Within r²SCAN, a Ga atom (bonded to 5 O; 2.10 Å from the defect) at an O vacancy (charge +2; the missing O was bonded to 4 Ga; nearest metals Ga at 2.1 Å, Ga at 2.1 Å, Ga at 2.3 Å, Ga at 2.4 Å and Ga at 3.1 Å) in amorphous Ga2O3 (remark: not checked against measurements; a learned potential made the glass; without the cell's charged background, about 0.2 eV higher per unit of positive charge; with the core hole its sign may differ) is found to have a ΔEB(Ga 1s, initial state) with respect to the pristine-film Ga average of 0.71 eV and an initial-state Ga 1s core-level binding energy shift relative to the same atom in the defect-free structure of 0.29 eV.
*CH₂CCH(CH₂)O → *CH₂CH(O)CCH + *H over Rh(100) was studied in r2SCAN+rVV10//rev-vdW-DF2 (remark: the same calculation in rev-vdW-DF2 missed its lab check), where its transition-state energy relative to the adsorbed reactant equals 0.28 eV.
An O atom (bonded to 1 Ga and 2 Zn at 1.84 to 2.01 Å) in amorphous Ga-Zn oxide (Ga:Zn = 1:2) (defect-free, quenched sample 7) was studied in HSE06 on r2SCAN geometries (remark: such values missed their lab check; a learned potential made the glass), where its oxygen-17 quadrupolar coupling C_Q equals -3.98 MHz.
Within HSE06 on r2SCAN geometries, a Ga atom (with a share of the trapped electrons; neighbours O at 1.82, 1.85, 1.90 and 1.91 Å; nearest metal Ga at 2.80 Å; 2.4 Å from the defect) at an O vacancy (charge 0; the missing O was bonded to 3 Ga; nearest metals Ga at 1.5 Å, Ga at 1.8 Å, Ga at 2.4 Å, Zn at 3.2 Å and Ga at 3.5 Å) in Ga-Zn-O in the amorphous phase (Ga:Zn at. ratio 5:1) (remark: such values missed their lab check; a learned potential made the glass; the sign means little, as η is near 1) is found to have a ⁷¹Ga quadrupolar coupling constant C_Q of 18.2 MHz and a quadrupolar asymmetry parameter ηQ of 0.93.
the aqueous conversion of [TeO(HO2)(OH)2]⁻ (seesaw, singlet, ligand bound by 1 O, protonated at O) to [TeO2(HO2)]⁻ (trigonal pyramidal, singlet, ligand bound by 1 O, protonated at O) (balanced by liquid water; ligand, in any protonation state: peroxide) was studied in PBE0-D3(BJ)/SMD//B3LYP-D4 with no outer waters (remark: not checked against measurements), where its standard Gibbs energy change (ΔG°, 25 °C) equals 8.9 kJ mol⁻¹.
The reaction C2H4(g) → C2H4* (addition to dangling bonds; one C atom bonds to each site) at the two atoms of the upper terrace's last dimer (bare Si and bare Si) on otherwise H-passivated Si(001)-2×1 surface with rebonded SB steps (in-plane supercell area 4.73 nm²) was studied in HSE06-D3(BJ)//r2SCAN+rVV10 (remark: not checked against measurements), where its pre-reaction adsorption energy, negative when bound equals -0.52 eV and its E_rxn (product vs. separated reactants) equals -2.42 eV.
Within PBE0-D3(BJ)/SMD//B3LYP-D4, neutral Si–N hydrolysis of SiF₃-NHSiH₃ (Si3N4 cluster model) in water (extra explicit H2O: 2, medium: pure water, mechanism: associative) (remark: this method missed its lab check) is found to have a Gibbs energy of the third reaction intermediate (adduct) minus the summed Gibbs energies of the individual reactants at 25 °C of 14.3 kJ mol⁻¹, a ΔG(TS4) vs. separated reactants (H transfer, 25 °C) of 16.4 kJ mol⁻¹, a Gibbs free energy change from the separated reactants to the fourth intermediate (an adduct) at 25 °C of -18.4 kJ mol⁻¹ and a relative Gibbs energy of the post-reaction complex (25 °C, separated reactants as zero) of -43.5 kJ mol⁻¹.
Within r2SCAN on r2SCAN+rVV10 geometries, the reaction In-O + H2 → In-H + H-O of one molecule with one In-O bond in InGaZnO₄ in the amorphous state (arithmetic mean across 3 typical bonds) (remark: barely checked against measurements; a learned potential made the glass; probably about 0.2 eV too low, to judge by coupled cluster on molecules; the search is unsure in glasses with a metal; reducing the cations instead may be far more favourable) is found to have a barrier height ΔE‡ relative to the infinitely separated molecule and glass of 1.75 eV.
Within rev-vdW-DF2, the reaction Mo((CH3)3CN)(N(CH3)2)2* → Mo((CH3)3CN)(N(CH3)2)* + N(CH3)2* on Mo/Si-terminated tetragonal MoSi2(110) (remark: this method missed its lab check) is found to have a transition-state energy relative to the adsorbed reactant of 0.63 eV.
The Cl-Cl pair (Cl_O–Cl_O) in cuprite (copper(I) oxide) (ground-state structure at each charge state q) was studied in HSE (remark: the supercell may bias an open shell's anisotropy; not checked against measurements), where its minimum dE_f/dε over defect orientations for biaxial tensile strain in the (001) plane, q = +1, EF at the VBM equals -35 meV/%, its largest (most positive) strain derivative of the formation energy among defect orientations, (001) biaxial tension, charge state +1, Fermi level at the valence band maximum equals -32 meV/%, its dE_f/dε for uniaxial stress ∥ [110] (ε > 0 in tension, q = +1, EF = E_VBM, min. over orientations) equals -63 meV/% and its max. dE_f/dε over orientations (uniaxial stress ∥ [110], tensile ε > 0, q = +1, EF = E_VBM) equals 41 meV/%.
An O atom (bonded to 1 Ga and 3 Zn at 1.89 to 2.23 Å) in Ga-Zn-O in the amorphous phase (Ga:Zn at. ratio 1:5) (melt-quench model no. 3, without defects) was studied in HSE06 on r2SCAN geometries (remark: such values missed their lab check; a learned potential made the glass), where its oxygen-17 quadrupolar coupling C_Q equals 2.83 MHz.
Within ωB97M(2) with measured sublimation enthalpies and rev-vdW-DF2's formation energy of the solid, the reaction Co(iPr-amd)2(g) + 2 SiH3CH3(g) → CoSi2(s) + 2 HiPr-amd(g) + C2H4(g) + 3 H2(g) (HiPr-amd: N,N'-diisopropylacetamidine, iPr-amd: N,N'-diisopropylacetamidinate) (remark: the same calculation in ωB97M-V missed its lab check) is found to have a ΔrH(298 K) of -0.92 eV.